When the reaction PH3(g) → PH2* + H* (dissociative adsorption) at two neighbouring atoms of a step's edge (bare Si and bare Si) on otherwise H-covered Si(001)-(2×1) with SB steps (nonrebonded) (4.73 nm² cell) is calculated with r2SCAN+rVV10 (remark: this method missed its lab check on barriers; a spin crossing wasn't calculated), the activation energy from the adsorbed state is 0.11 eV, the energy of the transition state above the separated reactants is -0.83 eV and the reverse activation energy is 1.62 eV. We ran optB88-vdW//r2SCAN+rVV10 on the reaction O-H* + SiH3Cl → O-SiH2Cl* + H2 on a-SiO2 slab with 4.1 surface OH per nm² (1.45 nm² cell) (remark: r2SCAN+rVV10 missed its lab check on barriers; one patch of a glass that a learned potential made; the slab has a lower form) and found that its activation barrier from the adsorbed state is 1.28 eV and its saddle-point energy relative to the isolated reactants is 0.61 eV.